DFT results

[r²SCAN] CsK2YNb2O8 (P-3m1, trigonal) (remark: doubtful: the cell and its end members may not have kept one structure): formation energy referenced to the P-3m1 phases of K3YNb2O8 and Cs3YNb2O8 = -13.08 meV/atom